InPt₂Ca(101̄0) (space group P6₃/mmc, hexagonal) (d_slab = 3.9 Å) was studied in DFT-HSE06, where its calculated E_g equals 0.00 eV.

Within MACE-MPA-0 (machine-learned potential), CdPb₂S₂Se(010) (space group P1, triclinic) (d_slab = 4.2 Å) is found to have a surface formation energy of 0.15 J/m2.

CsLiCd3O4 (space group Cm) was studied in TM (remark: doubtful: it includes the strain energy of another functional's geometry), where its E_f equals -1.26 eV per atom.

Br substituting for Te in Ag2HgGeS2Te2 (space group Fmm2) (1 in 8) was studied in MACE-MPA-0 (machine-learned potential), where its substitutional energy equals -0.51 eV.

PbZr₂C MAX phase was studied in vdW-DF3-opt1, where its density of electronic states g(E) within roughly 0.2 eV on either side of the Fermi level equals 0.429 states/eV per atom.

Zr₂O(112̄0) (space group P3̄m1, trigonal) (d_slab = 4.9 Å) was studied in HSE12, where its vacuum work function equals 3.10 eV.

A (110) film of ScZrPtPd (about 9 Å thick, with Cu for the outermost Pd) was studied in DFT-PBEsol, where its mean nearest-neighbour (NN) spacing equals 2.663 Å, its distance between the outermost atomic planes equals 7.368 Å and its first-neighbor distance from a substitutional site to the film's host atoms equals 2.667 Å.

ZnMgSr(001) (space group P4/nmm, tetragonal) (d_slab = 8.0 Å) was studied in r²SCAN+rVV10+SOC (remark: doubtful), where its density of electronic states g(E) within roughly 0.2 eV on either side of the Fermi level equals 0.801 states/eV per atom.

Within GW (G0W0@r²SCAN), Zn₂SeTe (space group Cm, monoclinic) is found to have a calculated width of the largest electronic gap close to E_F of 2.021 eV and a calculated ε(lowest unoccupied) − ε(highest occupied) of 2.021 eV. Experiment gives ZnSe0.5Te0.5 (alloy, F-43m) a band gap of 2.12 eV.

Sn₂Pb₃SeTe₄(100) (space group I4/mmm, tetragonal) (d_slab = 4.5 Å) was studied in DFT-r2SCAN, where its surface formation energy equals 0.19 J/m2.

Within DFT-HSE06, Cu₇Ag₃(110) (space group P4/mmm, tetragonal) (d_slab = 6.0 Å) (remark: doubtful: it includes the strain energy of another functional's geometry) is found to have a surface formation energy of 1.13 J/m2.

Within rev-vdW-DF2, the neutral point defect Te_Se in SnCdSeTe (space group R3m, rhombohedral) (supercell of 28 atoms) is found to have a density of electronic states g(E) within roughly 0.4 eV on either side of the Fermi level of 0.190 states/eV per atom.

Within r²SCAN+D3(BJ), the (11-20) surface of RbLuO2 (space group P63/mmc) (8.5 Å film) is found to have a valence band maximum below the vacuum level of 2.99 eV.

Cd₃Mg₂S₃Se₂ (space group R3m, rhombohedral) was studied in DFT-PBEsol, where its elastic stiffness constant C13 equals 38.84 GPa, its elastic stiffness constant C33 equals 89.04 GPa, its elastic stiffness constant C44 equals 14.34 GPa, its ν_VRH equals 0.363, its longitudinal wave velocity of the polycrystalline aggregate equals 4.280 km/s and its polycrystalline transverse sound velocity equals 1.982 km/s.

Ga substituting for Sb in ZrPd2Sb (space group P63/mmc) (1 in 8) was studied in DFT (LDA), where its density of electronic states g(E) within roughly 0.4 eV on either side of the Fermi level equals 0.553 states/eV per atom.

Within DFT-PBEsol, SnZnTi₂ (space group P4/mmm, tetragonal) is found to have a density of electronic states g(E) within roughly 0.4 eV on either side of the Fermi level of 0.796 states/eV per atom.

Within PBEsol+SOC, Al₂Co₃Ti₅(110) (space group P4/mmm, tetragonal) (d_slab = 4.0 Å) is found to have a density of electronic states g(E) within roughly 0.2 eV on either side of the Fermi level of 0.944 states/eV per atom, a maximum local spin moment of 0.679 μB and a largest orbital moment magnitude on any atom of 0.010 μB.

PbGa2O4 (space group Fd-3m) was studied in DFT-PBEsol, where its hole eff. mass (directional harmonic avg.) equals 1.526 m0.

Within DFT-HSE06, Co₂Ge₃O₈ (space group C2/m, monoclinic) is found to have a cell volume per atom of 10.4 Å³/atom.

Within PET-OMat-S (machine-learned potential), Zn₁₂ZrHfY₂ (space group P6̄m2, hexagonal) is found to have an elastic stiffness constant C44 of 34.19 GPa, a max. Γ phonon freq. (computed cell) of 215.5 1/cm, a mixing enthalpy with respect to P6̄m2 YZrZn₆ and P6̄m2 YHfZn₆ of 0.042 meV atom⁻¹ and a ν_VRH of 0.405.

Within DFT-r2SCAN, the (10-10) surface of CaNi2Ga (space group P63/mmc) (3.5 Å film) is found to have a surface formation energy of 1.66 J/m2.

CrNaSe₂(112̄0) (space group R3m, rhombohedral) (d_slab = 7.4 Å) was studied in DFT-HSE06, where its calculated E_g equals 1.08 eV.

CsC(010) (space group Pnma, orthorhombic) (d_slab = 9.8 Å) was studied in DFT-r2SCAN (remark: doubtful: the cells may differ in a second way, such as a distortion that only some of them made, so their differences needn't come from the stated change), where its valence band maximum below the vacuum level equals 2.89 eV.

The (100) surface of Ta3Ge2 (space group P4/mbm) (13.6 Å film) was studied in DFT-r2SCAN, where its vacuum work function equals 4.40 eV.

Sn₄SbAs₂(101) (space group I4̄2m, tetragonal) (d_slab = 10.5 Å) was studied in DFT-PBEsol, where its surface formation energy equals 0.50 J/m2.

Within PET-OMat-S (machine-learned potential), SnRu₅Ti₄ (space group P4/mmm, tetragonal) is found to have an elastic stiffness constant C44 of 88.56 GPa, a ν_VRH of 0.285, a longitudinal wave velocity of the polycrystalline aggregate of 6.106 km/s, a polycrystalline transverse sound velocity of 3.350 km/s and a Debye characteristic temperature from elastic data of 450.4 K.

Rh₂B (space group Pnma, orthorhombic) was studied in SG4, where its density of electronic states g(E) within roughly 0.4 eV on either side of the Fermi level equals 0.759 states/eV per atom.

Within DFT-r2SCAN, Al₂RhNb (space group Cmmm, orthorhombic) is found to have a density of electronic states g(E) within roughly 0.4 eV on either side of the Fermi level of 0.352 states/eV per atom, a Hill shear modulus of 93.50 GPa, a Young's modulus (Voigt–Reuss–Hill average) of 238.6 GPa, a ν_VRH of 0.276, a longitudinal wave velocity of the polycrystalline aggregate of 6.590 km/s and a polycrystalline transverse sound velocity of 3.667 km/s.

Sc₃LaO₆ (space group R3, rhombohedral) was studied in DFT-r2SCAN, where its E_f equals -3.82 eV per atom.

half-Heusler RhThSb(110) (d_slab = 4.7 Å) was studied in DFT-r2SCAN, where its electron affinity χ equals 2.92 eV.

Within DFT-PBEsol, Ni₄Co₄Pt₅Fe₃Pd₄ (space group I4mm, tetragonal) is found to have a density of electronic states g(E) within roughly 0.4 eV on either side of the Fermi level of 1.231 states/eV per atom, a spin polarization near E_F of -31.77 %, a maximum local spin moment of 2.889 μB and a mixing enthalpy with respect to P4mm PdFe₂CoNi and P4mm PdPt₂CoNi of -15.59 meV atom⁻¹.

AuAgRb₂Cs₂P₂ (space group C2, monoclinic) was studied in DFT-r2SCAN, where its bulk modulus equals 21 GPa.